Relaxed structures from a DFT study of interstitial K in Ga3AlP4 (P-43m)

They can include metastable forms and reference structures, such as a clean host or a free molecule. Learned potentials proposed many of the starting structures, and made any amorphous part.

A periodic cell (Al6Ga18KP24, charge +1), relaxed in r2SCAN with forces of up to 0.11 eV/Å left:
49
Lattice="-5.4595 -5.4595 5.4595 -5.4595 5.4595 5.4595 -5.4595 0 -10.9189" pbc="T T T"
P -6.831 -1.344 -9.536
P -6.842 1.38 -6.83
Ga -8.358 -2.574 -5.613
Ga -8.213 2.716 -5.468
Al -5.481 0.058 -5.442
P -9.66 -4.102 -4.102
P -6.839 -1.265 -4.081
P -9.573 1.381 -4.09
Ga -10.98 -2.726 -2.755
Ga -10.954 2.72 -2.751
Ga -2.702 0.041 -2.735
Ga -8.195 0.061 -2.724
Ga -5.452 2.715 -2.707
Ga -5.305 -2.57 -2.561
P -9.482 -1.448 -1.449
P -12.31 1.351 -1.431
P -6.814 -4.102 -1.262
P -4.005 -1.249 -1.252
P -6.826 1.38 -1.345
P -9.657 3.998 -1.249
Al -10.789 -0.137 -0.125
Ga -8.18 -2.732 0.044
Al -0.043 -0.007 -0.026
Al -5.475 0.052 0.048
Ga -8.153 2.72 0.05
P -9.553 -4.084 1.38
P -12.289 -1.441 1.37
P -6.834 -1.344 1.367
K -12.303 1.385 1.386
P -9.481 1.353 1.399
P -4.102 1.418 1.375
P -6.822 4.103 1.396
Ga -5.491 -2.725 2.7
Ga -2.733 0.05 2.699
Ga -8.166 -0.013 2.774
Ga -5.466 2.745 2.758
Ga -13.808 -0.16 2.888
P -4.202 -1.247 4.004
P -6.826 -4.06 4.091
P -9.562 -1.359 4.102
P -6.844 1.397 4.113
P -4.105 4.102 4.105
Ga -8.203 -2.713 5.449
Al -10.901 -0.017 5.503
Al -5.506 0.045 5.483
Ga -8.173 2.732 5.508
P -6.852 -1.351 6.812
P -9.563 1.38 6.835
Ga -8.226 -0.013 8.169

A periodic cell (Al6Ga18KP24, charge -1), relaxed in r2SCAN with forces of up to 0.11 eV/Å left:
49
Lattice="-5.4595 -5.4595 5.4595 -5.4595 5.4595 5.4595 -5.4595 0 -10.9189" pbc="T T T"
P -6.83 1.369 -6.843
Ga -8.328 -2.561 -5.602
Al -5.466 0.049 -5.456
Ga -8.201 2.708 -5.472
P -9.646 -4.13 -4.12
P -6.825 -1.227 -4.095
P -9.564 1.365 -4.099
P -12.279 4.09 -4.094
Ga -10.957 -2.739 -2.775
Ga -2.692 0.029 -2.753
Ga -10.944 2.715 -2.756
Ga -8.186 0.043 -2.73
Ga -5.447 2.71 -2.721
Ga -5.323 -2.555 -2.593
P -9.479 -1.444 -1.458
P -12.297 1.328 -1.447
P -6.817 1.369 -1.353
P -3.999 -1.266 -1.273
P -9.648 4.002 -1.257
Al -10.787 -0.156 -0.13
Ga -8.167 -2.738 0.021
Al -5.47 0.036 0.024
Ga -8.152 2.714 0.043
P -9.539 -4.095 1.367
P -12.28 -1.435 1.36
P -6.818 -1.364 1.351
P -9.472 1.327 1.382
K -12.293 1.38 1.374
P -4.097 1.403 1.359
P -6.807 4.082 1.383
Ga -5.474 -2.75 2.69
Ga -2.712 0.04 2.686
Ga -5.454 2.712 2.749
Ga -8.162 -0.023 2.753
Ga -13.793 -0.189 2.872
P -4.178 -1.265 3.991
P -6.81 -4.075 4.082
P -9.55 -1.381 4.09
P -6.832 1.381 4.108
P -4.093 4.079 4.093
P -12.267 1.328 4.185
Ga -8.189 -2.745 5.435
Al -5.482 5.434 5.429
Al -10.899 -0.032 5.48
Al -5.48 0.028 5.473
Ga -8.171 2.704 5.491
P -6.831 -1.373 6.792
P -9.557 1.364 6.822
Ga -8.205 -0.026 8.159

A periodic cell (Al6Ga18KP24, atomic moments summing to 0.3 μB), relaxed in r2SCAN with forces of up to 0.11 eV/Å left:
49
Lattice="-5.4595 -5.4595 5.4595 -5.4595 5.4595 5.4595 -5.4595 0 -10.9189" pbc="T T T"
P -6.833 -1.348 -9.537
P -6.843 1.381 -6.831
Ga -8.347 -2.558 -5.599
Ga -8.213 2.719 -5.463
Al -5.48 0.061 -5.443
P -9.66 -4.108 -4.101
P -6.836 -1.237 -4.081
P -9.576 1.38 -4.088
Ga -10.976 -2.724 -2.756
Ga -2.704 0.044 -2.736
Ga -8.195 0.06 -2.722
Ga -10.956 2.725 -2.746
Ga -5.455 2.719 -2.707
Ga -5.319 -2.561 -2.569
P -9.485 -1.437 -1.447
P -12.311 1.345 -1.433
P -6.817 -4.111 -1.262
P -4.008 -1.253 -1.257
P -6.826 1.38 -1.342
P -9.658 4.006 -1.245
Al -10.795 -0.14 -0.121
Ga -8.18 -2.729 0.038
Al -5.477 0.05 0.042
Al -0.038 -0.009 -0.019
Ga -8.157 2.72 0.053
P -9.552 -4.082 1.381
P -12.291 -1.43 1.372
P -6.831 -1.349 1.364
P -9.482 1.344 1.398
K -12.305 1.391 1.387
P -4.106 1.419 1.372
P -6.822 4.1 1.396
Ga -5.485 -2.732 2.698
Ga -2.732 0.053 2.7
Ga -8.167 -0.012 2.77
Ga -5.466 2.737 2.759
Ga -13.808 -0.168 2.886
P -4.196 -1.25 4.004
P -6.821 -4.06 4.092
P -9.562 -1.362 4.102
P -6.842 1.396 4.116
P -4.106 4.098 4.107
Ga -8.2 -2.723 5.446
Al -10.907 -0.018 5.498
Al -5.499 0.043 5.484
Ga -8.176 2.725 5.506
P -6.847 -1.356 6.807
P -9.563 1.376 6.833
Ga -8.22 -0.016 8.171

A periodic cell (Al6Ga18KP24, charge -1), relaxed in r2SCAN with forces of up to 0.11 eV/Å left:
49
Lattice="-5.4595 -5.4595 5.4595 -5.4595 5.4595 5.4595 -5.4595 0 -10.9189" pbc="T T T"
Ga -8.17 0.01 -8.205
P -6.853 1.396 -6.808
Ga -8.212 -2.833 -5.565
Al -10.873 -0.033 -5.458
Ga -8.211 2.746 -5.461
Al -5.506 0.055 -5.391
P -6.87 -1.518 -4.221
P -9.574 -4.094 -4.131
P -12.266 -1.37 -4.098
P -9.552 1.371 -4.096
Ga -8.185 -0.138 -2.878
Ga -10.915 -2.742 -2.724
Ga -2.675 0.085 -2.672
Ga -10.951 2.739 -2.741
P -6.066 0.609 -2.172
P -9.708 4.24 -1.46
P -3.989 -1.492 -1.383
P -9.542 -1.353 -1.387
P -12.277 1.299 -1.414
K -7.715 2.193 -0.726
Ga -8.109 -2.676 -0.069
Al -5.317 -0.102 -0.073
Al -10.926 -0.028 0.019
Al -0.012 0.002 -0.008
Ga -9.211 3.759 1.006
P -9.418 -4.015 1.263
P -6.775 -1.322 1.315
P -4.082 1.366 1.334
P -12.308 -1.377 1.376
P -9.617 1.287 1.431
P -6.766 4.157 1.439
Ga -10.799 -2.716 2.617
Ga -5.435 -2.708 2.692
Ga -13.695 0.005 2.711
Ga -8.183 -0.022 2.724
Ga -5.451 2.72 2.73
Ga -10.997 2.655 2.773
P -6.785 -4.021 4.126
P -9.549 -1.367 4.107
P -4.065 -1.376 4.061
P -12.311 1.304 4.107
P -6.761 1.301 4.083
P -4.103 4.096 4.095
Ga -8.111 2.647 5.433
Ga -8.177 -2.706 5.468
Al -10.919 -0.007 5.48
P -9.529 1.36 6.808
P -6.835 4.079 6.787
Ga -8.196 -0.03 8.164

A periodic cell (Al6Ga18KP24, atomic moments summing to 0.5 μB), relaxed in r2SCAN:
49
Lattice="-5.4595 -5.4595 5.4595 -5.4595 5.4595 5.4595 -5.4595 0 -10.9189" pbc="T T T"
P -9.536 -1.388 -6.833
P -6.897 1.421 -6.806
Ga -8.219 -2.846 -5.547
Al -10.869 -0.034 -5.431
Al -5.588 0.124 -5.362
Ga -8.237 2.769 -5.449
P -6.862 -1.529 -4.216
P -9.579 -4.115 -4.105
P -12.271 -1.377 -4.091
P -9.537 1.375 -4.059
Ga -8.171 -0.159 -2.855
Ga -10.925 -2.747 -2.717
Ga -2.683 0.069 -2.65
Ga -10.962 2.721 -2.706
P -6.038 0.587 -2.177
P -3.978 -1.49 -1.36
P -9.549 -1.368 -1.377
P -12.292 1.288 -1.401
P -9.777 4.3 -1.39
K -7.694 2.346 -1
Ga -8.095 -2.681 -0.075
Al -5.335 -0.093 -0.058
Al -10.928 -0.019 0.009
Al -0.029 -0.008 0.008
Ga -9.121 3.673 0.893
P -9.392 -4.057 1.247
P -6.777 -1.335 1.329
P -4.09 1.367 1.338
P -12.298 -1.375 1.394
P -9.556 1.326 1.371
P -6.799 4.147 1.424
Ga -10.749 -2.742 2.587
Ga -5.441 -2.72 2.705
Ga -13.678 0.021 2.741
Ga -8.154 -0.005 2.725
Ga -2.734 -0.004 2.73
Ga -10.944 2.67 2.75
Ga -5.466 2.7 2.733
P -6.798 -4.032 4.133
P -9.545 -1.363 4.084
P -12.275 1.336 4.086
P -6.757 1.297 4.102
P -4.133 4.1 4.093
Ga -8.184 -2.703 5.468
Al -10.917 -0.002 5.459
Ga -8.112 2.632 5.458
P -9.539 1.341 6.821
P -6.838 4.069 6.82
Ga -8.203 -0.048 8.17

A periodic cell (Al12Ga36KP48, charge +1), relaxed in r2SCAN:
97
Lattice="5.4595 10.9189 5.4595 5.4595 5.4595 -10.9189 -5.4595 10.9189 -5.4595" pbc="T T T"
P 1.268 17.719 -15.02
Ga 2.565 16.197 -13.487
P 4.078 12.27 -12.286
P 4.091 23.199 -12.273
P 1.251 14.889 -12.174
P 4.095 17.718 -12.187
Al 5.428 10.931 -10.908
Ga 2.739 13.591 -10.88
Al 5.467 16.335 -10.877
Al -0.038 16.368 -10.875
Ga 2.709 19.094 -10.878
Al 5.432 21.85 -10.88
P 4.099 9.531 -9.571
P 6.813 12.278 -9.562
P 1.356 12.248 -9.549
P -1.39 14.989 -9.543
P 4.075 14.987 -9.535
P 1.35 17.718 -9.536
P 6.824 17.728 -9.547
P 4.084 20.46 -9.541
P 6.811 23.194 -9.538
Ga 5.433 8.183 -8.172
Ga 2.767 10.913 -8.221
Ga 8.171 10.939 -8.173
Ga 0.005 13.636 -8.205
Ga 5.461 13.631 -8.19
Ga 2.715 16.352 -8.171
Ga 8.185 16.356 -8.191
Ga -0.007 19.088 -8.183
Ga 5.449 19.085 -8.188
Ga 2.709 21.814 -8.183
Ga 8.174 21.819 -8.183
Ga 5.402 24.51 -8.189
P 1.461 9.444 -6.925
P -1.374 12.251 -6.9
P 4.098 6.789 -6.823
P 6.832 9.53 -6.827
P 4.111 12.259 -6.833
P 1.354 14.984 -6.809
P 6.824 14.991 -6.833
P 4.091 17.719 -6.825
P 9.54 17.724 -6.831
P 1.354 20.449 -6.824
P 6.815 20.45 -6.831
P 4.065 23.163 -6.809
Al 0.14 10.752 -5.603
Ga -2.894 13.787 -5.622
Al 5.465 10.89 -5.465
Ga 2.761 13.629 -5.472
Ga 8.174 13.629 -5.455
Al 5.461 16.349 -5.476
Al 10.876 16.336 -5.473
Al 0.009 16.392 -5.47
Ga 2.729 19.087 -5.47
Ga 8.182 19.092 -5.469
Al 5.456 21.808 -5.465
Ga 2.759 8.138 -5.448
P 1.354 6.813 -4.113
P -1.37 9.46 -4.097
P 4.104 9.526 -4.103
K -1.377 12.277 -4.08
P 1.44 12.255 -4.093
P 6.815 12.259 -4.098
P 4.102 14.998 -4.101
P 9.532 14.987 -4.087
P -1.372 15.086 -4.093
P 1.367 17.74 -4.095
P 6.829 17.707 -4.122
P 4.093 20.445 -4.11
Ga 2.738 5.48 -2.76
Ga 2.768 16.396 -2.757
Ga 5.456 19.057 -2.778
Ga 2.709 21.799 -2.768
Ga 0.012 8.148 -2.714
Ga 2.764 10.881 -2.716
Ga 5.458 13.626 -2.735
Ga 8.179 16.358 -2.728
Ga -0.005 19.095 -2.728
Ga 0.161 13.787 -2.566
P 1.255 4.176 -1.475
P 4.084 6.817 -1.367
P 1.359 9.544 -1.367
P 4.103 12.267 -1.358
P 6.817 14.991 -1.373
P 4.112 17.733 -1.372
P 1.361 20.457 -1.365
P 1.469 15.105 -1.261
Ga 2.723 8.178 -0.001
Al 5.452 10.886 0
Ga 2.76 13.61 0.033
Ga 8.174 13.631 -0.002
Al 5.462 16.353 -0.011
Ga 2.711 19.061 -0.017
P 6.806 12.263 1.35
P 4.086 9.534 1.365
P 4.088 15.013 1.364
Ga 5.418 13.607 2.693

A periodic cell (Al12Ga36KP48, charge -1), relaxed in r2SCAN:
97
Lattice="5.4595 10.9189 5.4595 5.4595 5.4595 -10.9189 -5.4595 10.9189 -5.4595" pbc="T T T"
P 1.369 17.737 -15.007
Ga 2.736 21.802 -13.631
P 1.378 14.992 -12.294
P 4.087 23.09 -12.198
Ga 2.738 13.538 -11.008
Al 5.457 5.458 -10.906
Al 0.027 16.367 -10.92
Ga 2.75 19.087 -10.913
P 4.109 14.857 -9.694
P 4.089 9.538 -9.559
P 1.365 12.276 -9.569
P -1.346 15.017 -9.56
P 6.821 23.195 -9.555
P 1.388 17.727 -9.544
P 4.102 20.441 -9.526
Ga 2.783 16.23 -8.333
Ga 5.592 19.065 -8.304
Ga -0.01 8.203 -8.19
Ga 5.458 8.176 -8.187
Ga 2.729 10.914 -8.195
Ga 5.494 13.613 -8.212
Ga 0.031 13.669 -8.187
Ga 2.712 21.848 -8.202
Ga 5.455 24.564 -8.189
Ga -2.694 11.026 -8.094
P 4.875 16.963 -7.608
P 1.27 20.582 -6.905
P 4.104 6.802 -6.831
P 1.373 9.548 -6.823
P 6.826 9.527 -6.817
P 4.107 12.273 -6.834
P -1.313 12.352 -6.754
P 6.958 14.881 -6.838
P 1.395 15.041 -6.825
P 6.806 20.463 -6.826
P 4.089 23.203 -6.827
K 3.236 18.523 -6.104
Ga 2.732 2.749 -5.464
Al 0.01 5.464 -5.471
Ga 2.738 8.177 -5.476
Al 5.466 10.905 -5.466
Ga 2.752 13.651 -5.469
Al 5.594 16.242 -5.519
Ga 8.184 19.093 -5.473
Al 0.024 10.914 -5.446
Ga 8.248 13.573 -5.439
Ga -2.726 13.666 -5.42
Al -0.005 16.377 -5.435
Al 5.44 21.835 -5.443
Ga 1.692 20.133 -4.428
P 1.381 6.816 -4.109
P -1.358 9.549 -4.1
P 4.092 9.534 -4.123
P 1.392 12.281 -4.097
P 6.827 12.287 -4.12
P -1.355 15.001 -4.074
P 4.103 15.048 -4.119
P 9.554 15.008 -4.096
P 6.798 17.738 -4.123
P 1.257 17.709 -3.995
P 4.118 20.563 -4.008
Ga 5.486 13.662 -2.771
Ga 0.001 2.752 -2.732
Ga 2.745 5.454 -2.732
Ga 0.011 8.17 -2.745
Ga 5.458 8.199 -2.737
Ga -2.716 10.91 -2.723
Ga 2.756 10.904 -2.741
Ga 0.02 13.632 -2.72
Ga 2.715 16.392 -2.728
Ga 8.182 16.381 -2.749
Ga -0.11 19.058 -2.621
P 1.382 4.089 -1.362
P -1.343 6.745 -1.43
P 4.105 6.817 -1.367
P 1.377 9.542 -1.387
P -1.34 12.263 -1.354
P 4.139 12.298 -1.432
P 1.389 15.001 -1.371
P 6.828 15.024 -1.382
P 4.096 17.747 -1.364
P 1.355 20.482 -1.348
Ga 2.821 13.654 -0.103
Al 0.007 5.427 -0.004
Ga 2.724 8.173 -0.003
Al 0.035 10.895 0.018
Al 5.431 10.957 0.014
Al 0.035 16.307 0.036
Ga 2.723 19.107 0.001
P 1.505 12.306 1.233
P 4.108 15.012 1.33
P 1.385 6.774 1.354
P 4.073 9.536 1.37
P 6.832 12.331 1.375
Ga 2.724 10.908 2.709
Ga 2.72 16.334 2.694
P 4.103 12.28 4.084

A periodic cell (Al12Ga36KP48, atomic moments summing to 0.3 μB), relaxed in r2SCAN:
97
Lattice="5.4595 10.9189 5.4595 5.4595 5.4595 -10.9189 -5.4595 10.9189 -5.4595" pbc="T T T"
P 1.256 17.731 -15
Ga 2.566 16.199 -13.461
P 4.074 12.286 -12.274
P 4.088 23.207 -12.262
P 1.242 14.896 -12.152
P 4.077 17.74 -12.152
Al 5.426 10.939 -10.902
Ga 2.732 13.597 -10.866
Al 5.457 16.348 -10.867
Al -0.038 16.379 -10.863
Ga 2.698 19.109 -10.86
Al 5.43 21.859 -10.868
P 4.1 9.541 -9.566
P 6.81 12.288 -9.555
P 1.352 12.254 -9.534
P -1.389 15.002 -9.532
P 4.077 14.994 -9.525
P 1.343 17.732 -9.52
P 6.822 17.734 -9.537
P 4.078 20.476 -9.525
P 6.809 23.207 -9.528
Ga 5.428 8.188 -8.154
Ga 2.765 10.913 -8.206
Ga 8.166 10.941 -8.16
Ga 0.003 13.641 -8.192
Ga 5.456 13.631 -8.177
Ga 2.709 16.355 -8.162
Ga 8.182 16.358 -8.18
Ga 5.444 19.089 -8.179
Ga 2.7 21.82 -8.162
Ga 8.172 21.827 -8.171
Ga 5.401 24.516 -8.172
P 1.459 9.448 -6.915
P -1.373 12.266 -6.881
P 4.091 6.798 -6.807
P 6.821 9.544 -6.81
P 4.103 12.269 -6.819
P 1.343 14.999 -6.8
P 6.82 14.995 -6.822
P 4.084 17.726 -6.815
P 9.538 17.729 -6.822
P 1.344 20.457 -6.807
P 6.811 20.457 -6.821
P 4.06 23.171 -6.792
Al 0.143 10.757 -5.602
Ga -2.902 13.781 -5.6
Al 5.456 10.898 -5.452
Ga 2.751 13.638 -5.473
Al 10.878 16.347 -5.459
Al -0.002 16.395 -5.456
Al 5.457 16.353 -5.47
Ga 2.725 19.094 -5.459
Ga 8.184 19.097 -5.462
Al 5.455 21.815 -5.452
Ga 2.755 8.144 -5.437
Ga 8.168 13.63 -5.442
P 1.352 6.821 -4.1
P -1.359 9.467 -4.111
P 4.096 9.538 -4.09
K -1.381 12.272 -4.055
P 1.435 12.266 -4.105
P 6.805 12.267 -4.082
P 4.096 15.003 -4.098
P 9.531 14.991 -4.081
P -1.379 15.091 -4.082
P 1.364 17.744 -4.088
P 6.825 17.714 -4.117
P 4.092 20.453 -4.098
Ga 5.455 19.059 -2.763
Ga 2.712 21.812 -2.75
Ga 2.734 5.482 -2.744
Ga 0.008 8.158 -2.71
Ga 5.444 8.175 -2.709
Ga 2.749 10.894 -2.712
Ga 5.453 13.638 -2.721
Ga 2.764 16.396 -2.747
Ga 8.179 16.364 -2.72
Ga -0.005 19.098 -2.719
Ga 0.15 13.78 -2.542
P 1.255 4.18 -1.458
P 4.079 6.826 -1.353
P 1.349 9.558 -1.355
P 6.815 15.003 -1.359
P 4.106 17.735 -1.362
P 1.356 20.467 -1.356
P 4.095 12.276 -1.35
P 1.46 15.116 -1.25
Ga 2.716 8.184 0.003
Al 5.444 10.896 0.011
Ga 2.753 13.62 0.04
Ga 8.175 13.642 0.011
Al 5.458 16.361 0.002
Ga 2.713 19.069 -0.014
P 4.082 9.539 1.373
P 6.805 12.273 1.36
P 4.086 15.018 1.375
Ga 5.419 13.613 2.707

A periodic cell (Al6Ga18KP24, charge +1), relaxed in HSE06:
49
Lattice="-5.4595 -5.4595 5.4595 -5.4595 5.4595 5.4595 -5.4595 0 -10.9189" pbc="T T T"
P -6.826 -1.344 -9.537
P -6.843 1.378 -6.824
P -9.564 4.106 -6.808
Ga -8.365 -2.57 -5.617
Ga -8.213 2.72 -5.463
Al -5.486 0.055 -5.436
P -9.643 -4.104 -4.101
P -6.835 -1.284 -4.084
P -9.571 1.377 -4.09
Ga -10.979 -2.735 -2.759
Ga -2.697 0.047 -2.737
Ga -8.187 0.055 -2.73
Ga -10.956 2.714 -2.748
Ga -5.453 2.721 -2.708
Ga -5.301 -2.568 -2.555
P -9.478 -1.454 -1.456
P -12.313 1.35 -1.421
P -6.815 -4.104 -1.278
P -6.824 1.379 -1.348
P -4.001 -1.239 -1.248
P -9.665 3.989 -1.237
Al -10.788 -0.144 -0.13
Ga -8.178 -2.737 0.04
Al -0.037 -0.003 -0.02
Al -5.479 0.054 0.05
Ga -8.15 2.714 0.054
P -9.556 -4.084 1.379
P -12.292 -1.429 1.373
P -6.839 -1.342 1.367
K -12.302 1.382 1.384
P -9.496 1.352 1.395
P -4.105 1.418 1.372
P -6.818 4.105 1.394
Ga -5.494 -2.724 2.698
Ga -2.729 0.055 2.693
Ga -8.172 -0.005 2.771
Ga -5.463 2.748 2.76
Ga -13.815 -0.166 2.895
P -4.205 -1.239 3.996
P -6.822 -4.061 4.096
P -9.565 -1.353 4.101
P -6.842 1.396 4.113
Ga -8.204 -2.711 5.447
Al -10.905 -0.011 5.498
Al -5.507 0.045 5.484
Ga -8.172 2.733 5.509
P -6.849 -1.351 6.812
P -9.564 1.378 6.833
Ga -8.225 -0.013 8.171

A periodic cell (Al6Ga18KP24, net moment 1 μB), relaxed in HSE06:
49
Lattice="-5.4595 -5.4595 5.4595 -5.4595 5.4595 5.4595 -5.4595 0 -10.9189" pbc="T T T"
P -6.829 -1.349 -9.54
P -6.841 1.381 -6.825
P -9.564 4.103 -6.81
Ga -8.356 -2.554 -5.607
Ga -8.212 2.725 -5.461
Al -5.487 0.054 -5.436
P -9.641 -4.11 -4.1
P -6.836 -1.262 -4.084
P -9.571 1.379 -4.087
Ga -10.974 -2.731 -2.762
Ga -8.189 0.05 -2.727
Ga -2.701 0.049 -2.74
Ga -10.959 2.72 -2.745
Ga -5.455 2.726 -2.709
Ga -5.312 -2.555 -2.562
P -9.481 -1.448 -1.454
P -12.311 1.347 -1.419
P -6.817 -4.111 -1.279
P -6.827 1.382 -1.347
P -4.001 -1.241 -1.25
P -9.667 3.995 -1.233
Al -10.791 -0.149 -0.126
Ga -8.174 -2.732 0.036
Al -0.031 -0.004 -0.013
Al -5.483 0.053 0.042
Ga -8.154 2.719 0.058
P -9.556 -4.081 1.377
P -12.292 -1.42 1.374
P -6.833 -1.346 1.366
P -9.498 1.348 1.394
K -12.304 1.385 1.385
P -4.109 1.417 1.371
P -6.817 4.103 1.396
Ga -5.49 -2.734 2.699
Ga -2.725 0.057 2.695
Ga -8.174 -0.004 2.765
Ga -5.464 2.738 2.762
Ga -13.814 -0.179 2.894
P -4.202 -1.241 3.995
P -6.821 -4.063 4.099
P -9.564 -1.356 4.101
P -6.841 1.392 4.117
Ga -8.203 -2.72 5.447
Al -10.911 -0.012 5.492
Al -5.497 0.045 5.487
Ga -8.176 2.723 5.507
P -6.847 -1.354 6.808
P -9.566 1.373 6.833
Ga -8.218 -0.011 8.174

A periodic cell (Al6Ga18KP24, charge -1), relaxed in HSE06:
49
Lattice="-5.4595 -5.4595 5.4595 -5.4595 5.4595 5.4595 -5.4595 0 -10.9189" pbc="T T T"
P -6.863 1.398 -6.811
Ga -8.215 -2.835 -5.575
Al -10.87 -0.025 -5.459
Ga -8.217 2.749 -5.464
Al -5.509 0.062 -5.395
P -6.863 -1.526 -4.234
P -9.574 -4.092 -4.133
P -12.255 -1.365 -4.096
P -9.542 1.367 -4.09
Ga -8.17 -0.145 -2.884
Ga -5.544 -2.802 -2.678
Ga -10.915 -2.743 -2.722
Ga -2.676 0.092 -2.663
Ga -10.945 2.744 -2.748
P -6.051 0.603 -2.182
P -9.709 4.24 -1.456
P -3.982 -1.496 -1.384
P -9.545 -1.342 -1.393
P -12.259 1.298 -1.414
K -7.707 2.203 -0.723
Ga -8.107 -2.658 -0.07
Al -5.317 -0.106 -0.082
Al -10.93 -0.037 0.026
Al -0.011 -0.002 -0.004
Ga -9.213 3.761 1.01
P -9.407 -4.019 1.253
P -6.774 -1.307 1.321
P -4.095 1.359 1.335
P -12.313 -1.387 1.381
P -9.625 1.295 1.426
P -6.768 4.163 1.442
Ga -10.787 -2.722 2.607
Ga -5.441 -2.705 2.69
Ga -13.696 0.004 2.711
Ga -8.201 -0.027 2.725
Ga -2.716 0.01 2.71
Ga -5.455 2.72 2.729
P -6.779 -4.016 4.139
P -9.553 -1.381 4.118
P -4.071 -1.372 4.059
P -12.319 1.301 4.119
P -6.767 1.292 4.073
P -4.106 4.099 4.089
Ga -8.113 2.639 5.434
Ga -8.177 -2.71 5.485
Al -10.916 -0.008 5.484
P -9.53 1.358 6.814
P -6.841 4.076 6.784
Ga -8.19 -0.03 8.166

A periodic cell (Al6Ga18KP24, charge +1), relaxed in DD-RSH-CAM:
49
Lattice="-5.4595 -5.4595 5.4595 -5.4595 5.4595 5.4595 -5.4595 0 -10.9189" pbc="T T T"
P -6.822 -1.341 -9.54
P -6.839 1.375 -6.82
P -9.567 4.109 -6.805
Ga -8.366 -2.569 -5.619
Ga -8.212 2.721 -5.463
Al -5.487 0.055 -5.434
P -9.641 -4.109 -4.105
P -6.832 -1.286 -4.087
P -9.573 1.374 -4.093
P -4.1 1.373 -4.084
Ga -10.978 -2.737 -2.76
Ga -2.697 0.047 -2.738
Ga -8.186 0.053 -2.73
Ga -10.956 2.713 -2.748
Ga -5.453 2.722 -2.709
Ga -5.299 -2.567 -2.555
P -9.481 -1.452 -1.455
P -12.311 1.347 -1.415
P -6.811 -4.109 -1.28
P -6.821 1.376 -1.346
P -4.003 -1.233 -1.242
P -9.67 3.99 -1.231
Al -10.789 -0.142 -0.129
Ga -8.177 -2.738 0.038
Al -0.036 -0.002 -0.019
Al -5.48 0.055 0.051
Ga -8.149 2.713 0.055
P -12.289 -1.424 1.371
P -6.837 -1.339 1.363
P -9.501 1.349 1.393
K -12.304 1.384 1.386
P -4.109 1.417 1.37
P -6.815 4.109 1.391
Ga -5.494 -2.724 2.697
Ga -2.728 0.055 2.693
Ga -8.173 -0.006 2.771
Ga -5.463 2.749 2.761
Ga -13.816 -0.168 2.896
P -4.21 -1.233 3.997
P -6.818 -4.064 4.1
P -9.569 -1.35 4.105
P -6.839 1.394 4.116
Ga -8.204 -2.71 5.447
Al -10.905 -0.011 5.498
Al -5.508 0.046 5.485
Ga -8.173 2.733 5.509
P -6.846 -1.348 6.809
P -9.567 1.374 6.83
Ga -8.224 -0.014 8.171

A periodic cell (Al6Ga18KP24, net moment 1 μB), relaxed in DD-RSH-CAM:
49
Lattice="-5.4595 -5.4595 5.4595 -5.4595 5.4595 5.4595 -5.4595 0 -10.9189" pbc="T T T"
P -6.824 -1.345 -9.543
P -6.837 1.378 -6.821
P -9.568 4.107 -6.806
Ga -8.357 -2.554 -5.61
Ga -8.213 2.726 -5.462
Al -5.488 0.052 -5.435
P -9.639 -4.111 -4.104
P -6.832 -1.269 -4.087
P -9.572 1.376 -4.09
Ga -10.975 -2.731 -2.764
Ga -8.188 0.046 -2.728
Ga -2.7 0.05 -2.741
Ga -10.959 2.72 -2.746
Ga -5.454 2.727 -2.709
Ga -5.309 -2.555 -2.561
P -9.484 -1.448 -1.452
P -12.309 1.345 -1.413
P -6.813 -4.113 -1.282
P -6.824 1.379 -1.346
P -4.003 -1.235 -1.244
P -9.673 3.995 -1.227
Al -10.793 -0.149 -0.125
Ga -8.173 -2.733 0.035
Al -0.03 -0.002 -0.013
Al -5.484 0.055 0.043
Ga -8.152 2.719 0.058
P -9.56 -4.084 1.373
P -12.29 -1.417 1.371
P -6.831 -1.342 1.363
P -9.503 1.347 1.391
K -12.306 1.384 1.387
P -4.112 1.415 1.368
P -6.813 4.107 1.393
Ga -5.491 -2.735 2.698
Ga -2.724 0.058 2.695
Ga -8.176 -0.004 2.765
Ga -5.464 2.739 2.763
Ga -13.814 -0.182 2.894
P -4.207 -1.234 3.996
P -6.817 -4.066 4.103
P -9.567 -1.352 4.105
P -6.839 1.39 4.119
Ga -8.204 -2.72 5.446
Al -10.912 -0.01 5.491
Al -5.498 0.046 5.488
Ga -8.176 2.722 5.507
P -6.844 -1.35 6.805
P -9.569 1.369 6.83
Ga -8.218 -0.011 8.176

A periodic cell (Al6Ga18KP24, charge -1), relaxed in DD-RSH-CAM:
49
Lattice="-5.4595 -5.4595 5.4595 -5.4595 5.4595 5.4595 -5.4595 0 -10.9189" pbc="T T T"
P -6.867 1.402 -6.811
Ga -8.215 -2.837 -5.577
Al -10.867 -0.024 -5.457
Ga -8.222 2.753 -5.464
Al -5.515 0.069 -5.4
P -6.856 -1.524 -4.239
P -9.574 -4.096 -4.132
P -12.25 -1.361 -4.099
P -9.544 1.367 -4.089
Ga -8.169 -0.146 -2.884
Ga -5.543 -2.802 -2.678
Ga -10.914 -2.742 -2.721
Ga -2.676 0.09 -2.663
Ga -10.945 2.742 -2.742
P -6.044 0.597 -2.179
P -3.982 -1.497 -1.382
P -9.549 -1.337 -1.39
P -12.256 1.29 -1.41
P -9.707 4.238 -1.443
K -7.703 2.199 -0.726
Ga -8.107 -2.654 -0.071
Al -5.316 -0.107 -0.081
Al -10.931 -0.039 0.029
Al -0.011 0 -0.003
Ga -9.214 3.761 1.007
P -9.408 -4.026 1.248
P -6.772 -1.302 1.319
P -4.1 1.357 1.331
P -12.313 -1.385 1.381
P -9.622 1.298 1.413
P -6.772 4.158 1.43
Ga -10.786 -2.721 2.607
Ga -5.442 -2.704 2.69
Ga -13.694 0.003 2.716
Ga -8.203 -0.026 2.722
Ga -2.717 0.012 2.708
Ga -5.459 2.718 2.726
P -6.777 -4.017 4.143
P -9.557 -1.377 4.121
P -4.073 -1.367 4.061
P -12.315 1.298 4.125
P -6.765 1.286 4.074
P -4.115 4.103 4.088
Ga -8.109 2.636 5.436
Ga -8.178 -2.708 5.486
Al -10.915 -0.009 5.485
P -9.534 1.357 6.813
P -6.836 4.08 6.784
Ga -8.192 -0.031 8.165
